Q: What does LAK on r2SCAN geometries give for a Ga atom (bonded to 4 O; 3.55 Å from the defect) at an O vacancy holding one H (charge +1; as H on metal; the missing O was bonded to 2 In, 1 Ga and 1 Zn; nearest metals Ga at 1.7 Å, In at 2.4 Å, Zn at 2.6 Å, In at 2.8 Å and Zn at 3.2 Å) in InGaZnO4 with an amorphous structure (remark: such values missed their lab check; a learned potential made the glass)?
A: The ⁷¹Ga NMR quadrupolar coupling parameter C_Q is 12.6 MHz.